Simulation summary

r2SCAN+U predicts that BaFe2CmO5 (space group P4/mmm) has a M_tot of 0.00 μB per formula unit.
DFT-r2SCAN gives monoclinic AcCm₃(PO₄)₄ (space group Cm) a M_tot of 7 μB per formula unit and a saturation magnetisation μ_0M_s of 0.25 T.